Calculated properties

SnSSe, sheet, biaxial strain ε$_{∥}$ = -0.8% by DFT-HSE06 (remark: doubtful) -> EA 5.1 eV
BiInSe$_{2}$Te, sheet, biaxial strain ε$_{∥}$ = +1% by revPBE+D3 (remark: doubtful) -> EA 4.8 eV
Bi$_{2}$Te$_{3}$, sheet by DFT-PBE -> EA 4.5 eV
SnGeS$_{2}$Se$_{2}$, sheet, uniaxially strained by +1% along a shortest lattice vector by WC -> EA 5.6 eV